Relaxed structures from a DFT study of an Al vacancy near the interface of SiO2 on the polar faces of Al0.25Ga0.75N

They can include metastable forms and reference structures, such as a clean host or a free molecule. Learned potentials proposed many of the starting structures, and made any amorphous part.

A periodic cell (Al39Ga118H12N150O146Si66, charge -1, net moment 2 μB), relaxed in HSE06:
531
Lattice="11.0371 11.4701 0 -11.9201 11.4701 0 0.8757 -0.6175 24.9292" pbc="T T T"
N 2.285 8.835 0.407
N -2.984 7.175 0.493
N -9.173 8.834 0.454
N 4.635 11.085 0.543
N -3.411 18.636 0.461
N -6.852 11.059 0.601
N -2.072 4.155 0.684
N 3.291 5.714 0.693
N 0.161 6.441 0.699
N -6.054 7.929 0.699
N 5.422 7.938 0.678
N -2.51 15.617 0.679
N -5.671 16.358 0.715
N 5.801 16.36 0.748
N 2.858 17.181 0.725
N -0.271 17.905 0.71
N -0.725 9.558 0.845
N 7.791 10.335 0.816
N -1.158 21.029 0.844
N -1.099 1.134 0.926
N 1.04 3.391 0.852
N -3.693 10.316 0.854
N -10.033 11.88 0.875
N 1.444 11.875 0.862
N -1.545 12.597 0.935
N -4.693 13.369 0.875
N 6.789 13.378 0.863
N 3.696 14.166 0.948
N 0.597 14.856 0.857
N -7.781 14.165 0.957
Ga 4.085 9.312 1.111
Ga -1.181 7.705 1.235
Ga 7.219 8.508 1.227
Ga -7.382 9.298 1.228
Ga -3.892 16.868 1.236
Ga -1.618 19.175 1.227
Ga -0.317 4.694 1.339
Ga -3.446 5.403 1.254
Ga 1.929 7.021 1.253
Ga -4.256 8.508 1.316
Al -10.42 10.062 1.288
Al 1.051 10.057 1.276
Ga 6.356 11.556 1.327
Ga -8.168 12.322 1.325
Ga 3.308 12.319 1.297
Ga -0.765 16.16 1.343
Ga 1.486 18.499 1.272
Ga -2.459 2.391 1.406
Ga 2.798 3.98 1.436
Al 5.018 6.161 1.415
Al -1.991 10.85 1.442
Al 9.494 10.855 1.426
Ga -5.124 11.554 1.363
Ga -2.908 13.859 1.411
Ga 2.348 15.44 1.43
Al 4.582 17.639 1.382
Al 0.6 1.655 1.462
Al 0.154 13.116 1.46
Ga 5.47 14.638 1.502
Ga -6.007 14.651 1.507
N 7.472 8.561 3.14
N 3.873 9.458 3.066
N -3.442 5.446 3.241
N 4.971 6.038 3.223
N 1.964 7.002 3.235
N -1.205 7.713 3.213
N -7.367 9.224 3.226
N 1.081 9.985 3.193
N -3.871 16.898 3.221
N -1.61 19.181 3.204
N 0.668 21.45 3.204
N 0.627 1.637 3.322
N -0.314 4.685 3.284
N -4.316 8.476 3.261
N -2.037 10.79 3.312
N 9.466 10.805 3.299
N -5.141 11.543 3.308
N 6.339 11.568 3.279
N -8.189 12.321 3.293
N 3.28 12.346 3.272
N 0.19 13.108 3.322
N 8.536 13.874 3.348
N -0.745 16.153 3.287
N 4.57 17.686 3.281
N 1.544 18.481 3.256
N 2.783 3.974 3.362
N -2.937 13.862 3.352
N -5.991 14.639 3.412
N 5.47 14.677 3.412
N 2.368 15.472 3.362
Ga 1.03 3.431 3.948
Ga -2.084 4.209 3.926
Al 3.297 5.743 3.88
Ga 0.169 6.471 3.873
Ga -2.962 7.216 3.897
Al -6.052 7.986 3.869
Al 2.327 8.727 3.881
Ga -0.71 9.494 3.865
Ga -3.818 10.266 3.921
Ga 7.681 10.333 3.919
Ga -6.902 11.02 3.923
Ga 4.589 11.069 3.915
Ga -9.964 11.799 3.878
Ga 1.512 11.793 3.875
Ga -1.591 12.586 3.931
Ga 9.894 12.6 3.929
Ga -7.79 14.137 3.94
Ga 3.681 14.136 3.948
Ga 0.592 14.901 3.947
Ga -2.527 15.665 3.926
Al -5.62 16.448 3.89
Al 5.883 16.446 3.923
Al 2.828 17.22 3.912
Ga -0.256 17.94 3.876
Ga -3.355 18.627 3.89
Al 1.948 20.228 3.886
Ga -1.13 20.966 3.86
Ga -4.704 13.33 3.971
Ga 6.774 13.353 3.969
N 3.213 5.74 5.787
N 0.189 6.45 5.848
N -2.952 7.242 5.849
N -6.06 8.023 5.78
N 2.393 8.734 5.785
N -0.705 9.508 5.81
N -9.98 11.809 5.823
N 1.503 11.805 5.82
N -5.567 16.41 5.791
N 5.888 16.441 5.817
N 2.798 17.225 5.813
N -0.242 17.915 5.848
N -3.365 18.693 5.822
N 1.966 20.207 5.812
N -1.142 20.98 5.809
N 0.989 3.439 5.879
N -2.037 4.212 5.872
N -3.852 10.302 5.876
N 7.637 10.328 5.851
N -6.878 11.005 5.887
N 4.602 11.021 5.857
N -1.595 12.576 5.864
N 9.881 12.584 5.862
N -4.719 13.295 5.907
N 6.752 13.305 5.902
N -7.802 14.118 5.884
N 3.676 14.121 5.885
N 0.56 14.909 5.876
N -2.472 15.678 5.872
Ga 5.003 6.173 6.417
Al 1.939 6.974 6.421
N 5.424 8.02 6.351
Ga 7.254 8.515 6.449
Al 4.103 9.289 6.437
Al 1.494 18.45 6.423
Ga 0.619 1.623 6.473
Ga 2.779 3.957 6.452
Al -0.292 4.695 6.453
Ga -3.395 5.462 6.518
Ga -1.17 7.739 6.462
Ga -4.299 8.503 6.498
Al -7.332 9.253 6.45
Ga 1.053 10.027 6.458
Ga -2.045 10.777 6.451
Ga 9.442 10.786 6.454
Al -5.151 11.551 6.486
Al 6.325 11.552 6.49
Ga -8.218 12.314 6.475
Ga 3.258 12.315 6.484
Ga 0.179 13.087 6.47
Ga -2.934 13.863 6.457
Ga 8.544 13.865 6.46
Ga -6.014 14.648 6.486
Ga 5.458 14.655 6.491
Ga 2.342 15.429 6.457
Al -0.733 16.161 6.452
Ga -3.844 16.925 6.519
Ga 4.575 17.716 6.502
Ga -1.6 19.206 6.462
Ga 0.618 21.502 6.453
N -0.295 4.671 8.335
N 1.939 6.968 8.325
N -0.734 16.135 8.334
N 1.495 18.431 8.325
N 0.649 1.578 8.414
N 2.806 3.917 8.388
N -1.199 7.77 8.408
Al 5.441 7.995 8.398
N 7.239 8.506 8.433
N -7.297 9.229 8.363
N 4.098 9.318 8.356
N -10.411 10.094 8.419
N 1.056 10.094 8.418
N -2.041 10.766 8.386
N 9.443 10.775 8.386
N -5.158 11.572 8.381
N 6.316 11.572 8.383
N -8.247 12.354 8.431
N 3.228 12.367 8.435
N 0.208 13.047 8.412
N -2.94 13.854 8.375
N 8.537 13.854 8.377
N -6.048 14.689 8.443
N 5.426 14.697 8.443
N 2.371 15.393 8.39
N -1.631 19.236 8.405
N -3.442 5.444 8.468
N 5.048 6.163 8.461
N -4.342 8.479 8.462
N -3.885 16.918 8.472
N 4.624 17.715 8.495
Ga 0.131 6.465 8.938
Ga 2.374 8.766 8.949
Al 3.675 14.15 8.941
Al -7.802 14.152 8.935
Ga -0.319 17.929 8.937
Ga 1.943 20.232 8.91
Ga 1.037 3.394 9.031
Ga -2.059 4.166 9.015
Ga 3.29 5.684 9.047
Ga -3.82 10.281 9
Ga 7.662 10.28 9.025
Ga -6.917 11.042 9.02
Al -9.964 11.843 9.038
Al 1.512 11.835 9.044
Ga -1.611 12.572 8.969
Ga 9.872 12.572 8.978
Ga -4.712 13.379 9.02
Ga 6.768 13.372 9.026
Ga 0.591 14.859 9.031
Ga -2.508 15.639 9.015
Ga 2.839 17.156 9.029
Ga -2.96 7.238 9.105
Al -6.053 8.007 9.149
Ga -0.699 9.539 9.08
Ga 4.557 11.047 9.056
Al 5.882 16.42 9.136
Ga -3.402 18.712 9.131
Ga -1.148 21.006 9.069
Al -5.606 16.425 9.152
N -7.835 14.197 10.774
N 3.645 14.196 10.779
N 1.917 20.161 10.848
N -2.045 4.109 10.925
N 0.162 6.49 10.861
N 2.36 8.69 10.875
N -3.785 10.292 10.918
N 7.686 10.287 10.935
N -1.622 12.588 10.871
N 9.858 12.584 10.882
N -2.486 15.576 10.925
N -0.284 17.955 10.858
N 0.989 3.313 10.972
N 3.205 5.717 11.028
N -2.943 7.243 11.045
N -6.949 11.023 11.008
N 4.526 11.027 11.034
N -9.932 11.859 10.991
N 1.542 11.855 10.992
N -4.668 13.385 10.97
N 6.815 13.38 10.974
N 0.551 14.779 10.975
N 2.763 17.196 11.012
N -6.134 8.08 11.14
N -0.646 9.583 11.079
N -5.608 16.405 11.114
N 5.873 16.402 11.097
N -3.386 18.716 11.066
N -1.102 21.051 11.068
Al 1.888 6.953 11.183
Al 1.432 18.425 11.167
Ga -0.278 4.676 11.516
N 5.33 8.09 11.473
Ga -10.316 10.05 11.53
Ga -2.043 10.831 11.529
Ga 9.418 10.827 11.545
Ga -5.128 11.587 11.512
Ga 6.347 11.572 11.533
Ga -8.121 12.472 11.481
Ga 3.348 12.463 11.477
Al 0.106 13.009 11.546
Al -2.901 13.842 11.544
Al 8.582 13.842 11.546
Ga -0.725 16.143 11.514
Al 0.548 1.55 11.551
Ga 1.19 10.047 11.602
Ga 5.382 14.547 11.575
Ga -6.102 14.565 11.576
Ga 2.305 15.362 11.643
Ga 2.749 3.899 11.65
Ga -3.316 5.407 11.661
Ga -1.138 7.741 11.73
Ga -4.258 8.544 11.682
Ga 7.171 8.529 11.733
Al -7.537 9.336 11.655
Al 3.968 9.308 11.69
Ga -3.767 16.88 11.664
Ga -1.598 19.209 11.742
Ga 4.532 17.688 11.794
Ga 4.978 6.253 11.86
O -6.851 13.471 13.033
O 4.651 13.478 13.037
O -8.749 9.712 13.114
O 2.611 9.753 13.132
O 0.251 0.998 13.179
H 2.761 3.75 13.173
O -0.207 12.425 13.165
O -2.605 13.61 13.236
O 8.884 13.641 13.24
H 2.358 15.256 13.167
H -1.314 19.317 13.25
O -0.11 5.148 13.255
H -0.943 7.849 13.252
O -4.991 11.403 13.282
O 6.514 11.391 13.302
O -0.537 16.601 13.255
O -2.795 5.254 13.383
O -3.223 16.709 13.379
O -3.957 8.927 13.451
O 7.667 8.938 13.47
O 4.529 17.538 13.625
O 4.922 5.896 13.682
O -2.398 11.049 13.717
O 9.104 11.085 13.735
Si -1.623 12.557 13.94
Si 9.868 12.588 13.946
Si -3.98 10.422 14.027
Si 7.535 10.417 14.047
Si -1.406 5.244 14.189
Si -1.836 16.699 14.184
O 3.302 7.701 14.624
Si 4.771 13.746 14.644
Si -6.721 13.753 14.64
Si -8.456 9.265 14.692
Si 2.986 9.275 14.681
O 2.81 19.149 14.684
O -5.519 14.859 14.788
O 5.93 14.9 14.795
O 4.356 10.076 14.912
Si 4.113 6.334 14.99
O -7.061 10.005 14.953
Si 3.694 17.817 14.971
O -8.18 14.23 15.149
O -1.31 4.026 15.242
O -1.405 6.561 15.172
O 3.291 14.164 15.151
O -1.749 15.472 15.229
O 2.564 16.675 15.233
O -1.83 18.013 15.17
O 2.93 5.26 15.326
O -0.855 1.479 15.488
O -6.35 12.478 15.549
O -1.292 12.925 15.477
O -4.542 10.506 15.554
O 6.917 10.466 15.559
O 5.191 12.494 15.559
O 1.155 3.224 15.714
O 0.719 14.687 15.69
O 1.871 9.512 15.83
O -9.589 9.568 15.81
Si 5.373 10.919 15.84
Si 2.251 15.2 15.818
Si 2.679 3.753 15.851
O -3.737 5.588 15.908
Si -6.092 10.922 15.859
O -4.172 17.052 15.896
Si -0.413 2.961 16.022
Si -0.848 14.412 16.007
Si -4.795 15.537 16.074
Si 6.678 15.543 16.084
O -6.435 6.554 16.34
Si -2.542 6.664 16.295
Si -2.975 18.128 16.283
O 5.026 6.571 16.357
O -2.856 8.257 16.542
O 8.644 8.254 16.529
O -0.996 21.119 16.641
O -0.574 9.644 16.661
O 7.7 14.481 16.743
O -3.776 14.482 16.754
Si 0.953 9.375 17.168
O -5.992 15.731 17.153
O 5.495 15.728 17.18
Si 0.532 20.869 17.151
Si 9.479 9.385 17.346
O 4.89 10.576 17.338
O 2.977 3.747 17.42
Si -2.02 9.385 17.367
O -6.547 10.587 17.365
O 2.538 15.252 17.386
O -0.859 3.055 17.588
O 8.62 10.736 17.626
O -1.289 14.508 17.575
Si 5.582 5.752 17.673
O -2.022 6.169 17.748
O -2.88 10.733 17.653
Si 5.146 17.225 17.677
O -2.459 17.633 17.737
O 1.055 7.923 17.924
O 0.65 19.411 17.899
Si -2.413 2.962 18.082
Si -2.841 14.43 18.083
O -10.048 10.54 18.228
O 1.422 10.525 18.23
O -4.566 6.277 18.505
O 6.915 6.263 18.499
O 4.388 5.613 18.743
Si 2.684 16.074 18.743
O 3.942 17.099 18.736
Si 3.127 4.593 18.764
O -2.032 20.382 18.843
Si -3.056 5.772 18.929
O -1.611 8.906 18.862
Si -6.535 11.022 18.918
Si 4.932 11.007 18.892
O -3.033 13.054 18.885
O 8.427 13.052 18.873
Si -3.492 17.239 18.92
O 1.824 5.528 18.975
Si -3.445 11.507 18.983
Si 8.031 11.5 18.952
O 1.382 17.009 18.958
O -2.904 4.16 19.073
O -7.428 12.365 19.115
O 4.052 12.357 19.111
O -3.324 15.63 19.076
O -5.015 11.409 19.214
O 6.46 11.381 19.164
Si 1.375 7.05 19.278
Si 0.948 18.537 19.258
O 3.383 3.426 19.839
O -7.03 9.735 19.792
O 4.446 9.722 19.777
Si -10.233 11.091 19.754
Si 1.242 11.087 19.752
O 2.937 14.894 19.803
O 2.11 1.164 19.971
O 2.605 7.8 20.005
O 1.663 12.634 19.955
O 2.178 19.271 20
Si -8.332 13.318 20.085
Si 3.143 13.317 20.067
Si -1.522 9.835 20.194
Si 9.959 9.843 20.176
O -0.286 10.862 20.182
O 11.191 10.875 20.173
O -0.338 18.369 20.249
O -2.575 6.491 20.287
O 0.095 6.873 20.276
O -2.811 10.784 20.287
O 8.662 10.78 20.26
O -3.011 17.972 20.271
Si -8.208 9.097 20.711
Si 3.268 9.096 20.703
O -9.344 10.241 20.797
O 2.144 10.251 20.794
Si -1.728 18.599 21.034
Si -1.294 7.117 21.059
O -1.425 8.71 21.327
O -1.869 20.189 21.311
O -7.572 13.345 21.503
O 3.896 13.366 21.49
O -6.123 11.209 22.106
O 5.352 11.23 22.073
O -7.838 8.648 22.233
O 3.632 8.654 22.229
O -1.809 17.931 22.537
O -1.389 6.456 22.565
Si -6.663 12.626 22.601
Si 4.8 12.636 22.586
O 5.363 4.192 23.209
O 1.538 7.316 23.229
O -5.331 8.636 23.18
O 6.155 8.64 23.164
O 4.924 15.678 23.227
O 0.001 4.286 23.284
O 2.768 4.72 23.313
O -0.433 15.755 23.286
O 2.33 16.172 23.347
O 1.129 18.779 23.259
O -1.256 1.92 23.38
O -2.694 4.093 23.386
O -4.077 6.257 23.409
O -5.47 13.411 23.367
O -1.701 13.389 23.372
O 5.99 13.416 23.367
O -3.125 15.574 23.369
O -4.506 17.731 23.381
O 1.568 0.871 23.51
O 4.698 6.608 23.526
Si 2.68 8.383 23.534
Ga -5.452 10.374 23.546
Ga 6.047 10.387 23.495
O 7.793 10.906 23.529
O 1.108 12.353 23.516
O -2.744 8.33 23.577
O 8.752 8.326 23.565
O -1.139 10.346 23.636
O 10.363 10.349 23.616
O -3.709 10.903 23.586
O 4.24 18.086 23.557
Si 2.274 19.845 23.558
Ga 1.204 5.571 23.674
Si -2.522 6.746 23.686
O -9.444 9.862 23.681
O 2 9.872 23.652
O -7.778 12.125 23.745
O 3.684 12.126 23.724
Ga -4.893 15.19 23.722
Ga 6.582 15.189 23.727
Ga 0.767 17.036 23.688
Si -2.947 18.205 23.657
Si -1.261 3.462 23.798
Si 4.218 5.075 23.833
Si 6.163 7.231 23.826
Si -1.701 14.932 23.792
Ga -0.179 0.594 23.878
Si -5.324 7.236 23.855
Ga -0.637 12.061 23.886
Si 3.775 16.549 23.854
Si -2.609 9.853 24.017
Si 8.889 9.858 23.98
Si -9.184 11.412 24.049
Si 2.277 11.414 24.034
H 1.945 2.752 24.758
H 0.09 9.039 24.756
H -3.854 12.72 24.781
H 7.63 12.74 24.768
H 1.5 14.217 24.763
H -0.331 20.51 24.754
H -6.814 13.585 24.875
H 4.669 13.592 24.865
